Formula; Symmetry; Case; Functional; Remark; Result
CH3 adsorbed on Si-terminated IrSi(011) (axes b < a < c) carrying 7.6 preadsorbed Si per nm²; -; A = 1.57 nm²; RPBE//rev-vdW-DF2; the same calculation in rev-vdW-DF2 missed its lab check on clean surfaces; "adsorption energy, with more negative values meaning stronger binding -2.35 eV; weakening of adsorption relative to the clean surface (positive if weaker) -0.05 eV"
alpha-Al2O3; R-3c; Re on Al's site, in its lowest form at each charge; DFT-r2SCAN; "the supercell may bias an open shell's anisotropy; not checked against measurements"; "lowest principal elastic dipole moment at charge +1 and EF = Ev (positive sign: defect expands the lattice) 10.7 eV; middle eigenvalue of the elastic dipole tensor, charge state +1, EF at the valence band maximum (positive for lattice expansion) 10.7 eV; most positive principal value of the elastic dipole tensor for charge state +1, Fermi level pinned at the VBM (positive for an expansive defect) 17.5 eV"
layered hexagonal (held flat) ZnO with S on 2.08% of the anion sites; -; stress-free, Zn48O47S cell; HSE06 on r2SCAN+rVV10 geometries; not checked against measurements; "ΔE_VBM with respect to the wurtzite phase (aligned at anion sites) 0.08 eV; conduction-band offset relative to the wurtzite phase, aligned at the anions 0.04 eV"
reaction SiHCl3* → SiHCl2* + Cl* on Si-terminated PtSi(011) (axes b < a < c) precovered with 6.3 Cl per nm²; -; A = 1.58 nm²; r2SCAN+rVV10//rev-vdW-DF2; "the same calculation in rev-vdW-DF2 missed its lab check on clean surfaces' barriers; the barrier may be too high, as the path starts above the reactants' lowest state; the surface itself rearranges"; "activation barrier relative to the adsorbed reactant 2.47 eV; ETS − E(gas-phase reactant) 2.13 eV"
Sn solute at the (10-13)[1-210] STGB in hcp Ru; -; substitutional at Ru site, 1.5 solute atoms/nm²; DFT-r2SCAN; -; "minimum Sn–Ru separation 2.78 Å; Bader charge of the Sn solute 0.58 e; change in grain boundary normal expansion with respect to the clean boundary 0.06 Å"
bare Rh(111) surface; -; band of the Rh-O stretch of O bonded to Mo and Rh (2 modes per cell) at the reacting site after the step MoO2Cl2 → MoO2Cl* + Cl*, simulation cell of 1.0 nm²; rev-vdW-DF2; "such values missed their lab check in r2SCAN+rVV10; the product may have lower forms"; intensity-weighted mean harmonic frequency 352 1/cm
Al7GaN8; Cm; gadolinium-on-aluminum substitution, ordered-alloy cell, site 2a, N coordination number 4, mean interatomic distance to these N atoms 1.90 Å; r2SCAN with HSE06 band edges; -; "maximum stable charge state 1 e; lowest stable charge state q 0.00 e"
4H-CSi; -; complex of a fluorine-on-carbon substitution and a vanadium-on-silicon substitution, 4H polytype, charge +1, spin 3/2, on the hexagonal site of C and the quasi-cubic site of Si, about C1 symmetry, nucleus: Si with 4 C at 1.85 to 1.89 Å, 3.08 Å from the atom with the most spin; DD-PBE0 on HSE06 geometries; "this charge is never the stable one; a state with opposed spins is lower; the ground state is unsure"; net unpaired spin inside the atomic Voronoi polyhedron 0.021 electrons
BN; F-43m; silicon–vacancy defect pair (Si(B)–V(B)), charge +1, spin 3/2, about Cs symmetry, nucleus: B with 4 N at 1.53 to 1.58 Å, 3.1 Å from the atom with the most spin, mean of 4 alike; PBEsol on HSE06 geometries; -; "a_iso(¹¹B) -4.82 MHz; axial part b of the boron-11 hyperfine tensor (where A∥ = a + 2b) 0.93 MHz; boron-11 quadrupole coupling constant (QCC) 0.29 MHz; net unpaired spin inside the atomic Voronoi polyhedron 0.001 electrons"
hydrogenated amorphous silicon-carbon alloy (a-SiC:H) with 42 at.% H (model composition Si40C44H60); -; reaction Si-H + HBr → Si-Br + H2 of one molecule with one Si-H bond, at one 1.49 Å bond picked for a low product, with the attacked Si bonded to 1 H and 3 C, and the leaving H to 1 Si, at the transition state; r2SCAN+rVV10; the glass is a bond-switching model; "net atomic charge on the attacked Si (Bader) 2.73 e; q_Bader(leaving H) -0.36 e; Bader charge on the Br atom of the molecule -0.58 e; transferred-H Bader charge 0.19 e"
amorphous In-Ga oxide (In:Ga = 2:1); -; mean spectrum of 8 random O atoms, defect-free, quenched sample 8, 1 eV broadening, energy scale calibrated to ZnO's measured peak; r2SCAN with a full core hole; "such values missed their lab check; a learned potential made the glass"; "leading-edge position of the O K-edge XAS at σ_abs = 0.25 Mb 532.08 eV; centre of gravity of the oxygen K-edge X-ray absorption spectrum over 528–548 eV 538.41 eV; O K-edge NEXAFS peak energy (sole peak) 534.2 eV"
SiO2 on Si(001); -; "added O atom (bonded to 1 H at 0.97 Å and 1 O at 1.44 Å with an angle of 102°; 2.9 Å into the amorphous SiO2 from the interface) at an O dangling bond (backed by one Si) with added OH (charge 0; 3.0 Å into the amorphous SiO2 from the interface) in a stack"; DFT-HSE06; one small model of the interface; O IAO charge (ground state) -0.38 e